Simulation summary

HSE06 ΔSCF on r²SCAN+rVV10 geometries run on clean surface of Al2O3 in the amorphous phase, surface Al atom (bonded to 2 O, and to F and C of the adsorbate; 0.1 Å above the adsorbate-free surface's top heavy atom) beside reacted CF2 (split into CF (on Al and O) and F (on Al)), coverage 0.90 per nm² (remark: its lab check passed, but had no case like this; one small patch, and a learned potential made the glass; its calibration, in a metal, may not carry over; other products may be lower) finished: core-level Al 2p3/2 binding energy (from the vacuum level of the adsorbate-free surface, calibrated to one measured line) = 79.49 eV
PBEsol ΔSCF on r²SCAN+rVV10 geometries run on bare Al(111), surface Al atom (bonded to 6 Al, and to C of the adsorbate; 0.6 Å above the adsorbate-free surface's top heavy atom) beside the adsorbed product of the step AlMe2(OiPr) → AlMe(OiPr)* + Me*, coverage 0.91 per nm² (remark: its lab check passed, but had no case like this; the product may have lower forms) finished: core-level Al 2p3/2 binding energy (from the Fermi level, calibrated to one measured line) = 72.61 eV, core-level Al 2p3/2 binding-energy shift (relative to the substrate's own line) = -0.03 eV